Simulation summary

Task: estimate the r²SCAN result for a Zn atom (bonded to 4 O; 3.83 Å from the defect) at interstitial H (charge +1; as a hydroxyl; nearest metals Zn at 2.4 Å, Zn at 2.5 Å, In at 2.6 Å, Ga at 2.9 Å and In at 3.0 Å) in amorphous InGaZnO4 quenched at 3 K/ps (remark: such values missed their lab check; a learned potential made the glass; includes a lasting rearrangement of the glass).
Answer: nuclear quadrupole coupling constant C_Q of ⁶⁷Zn -25.0 MHz and asymmetry parameter η of the electric field gradient tensor 0.41